Simulation summary

r²SCAN+U predicts that CaCrP2O7 in P-1 has a mean Bader charge on calcium atoms of 1.67 e, a mean Bader charge on chromium atoms of 1.56 e, a mean Bader charge on phosphorus atoms of 3.88 e and a mean Bader charge on oxygen atoms of -1.57 e.
r²SCAN gives FeWSi in Pnma, #62 a mean Bader charge on tungsten atoms of 0.50 e, a mean Bader charge on iron atoms of -0.02 e and a mean Bader charge on silicon atoms of -0.47 e.
r²SCAN gives Ir$_{7}$Ho$_{4}$Ge$_{6}$ in Im-3m, #229 a mean Bader charge on holmium atoms of 1.72 e, a mean Bader charge on iridium atoms of -0.97 e and a mean Bader charge on germanium atoms of -0.01 e.
r²SCAN gives Ag$_{5}$Cu$_{2}$Ca$_{4}$ in P2/m, #10 a mean Bader charge on calcium atoms of 1.38 e, a mean Bader charge on copper atoms of -0.76 e and a mean Bader charge on silver atoms of -0.80 e.